DFT results

Calculations on the C_O defect in AgZnPO₄ (space group P2₁) (Wyckoff site 2a, x = 0.33, y = 0.47, z = 0.16) with HSE yield a (-/2-) defect level above the top of the valence band of 3.24 eV and a (-/2-) defect level below the bottom of the conduction band of 0.65 eV.